DFT results

crystal & symmetry & method & result \\
\hline
SrCa8Sb6 & R-3 & r²SCAN+rVV10 shifted to the HSE06 gap & theoretical energy difference ΔE (absorption onset minus band gap) 0.90 eV; energy at which direct absorption first reaches 10 per micrometre 2.57 eV; direct-transition absorption coefficient α(589 nm) 0.015 per μm; theoretical maximum power conversion efficiency of a 0.5 μm thick solar cell from direct absorption 8.2 % \\
La4GaSi3 & Pmm2 & r²SCAN & single-crystal elastic constant C44 38.3 GPa; single-crystal elastic constant C55 32.2 GPa; single-crystal elastic constant C66 68.3 GPa \\